First-principles data

Calculations on titanium at the iron position (15-fold site) in eta-Fe5Si3 (1 in every 20 substituted) with r2SCAN meta-GGA yield a substitutional energy of -1.24 eV.

With PET-OMat-S (machine-learned potential), we obtain for In substituting for Pd (site 2 of 4) in YV2Pd9 (space group P4/mmm) (1 in 18) a substitutional energy of -0.13 eV.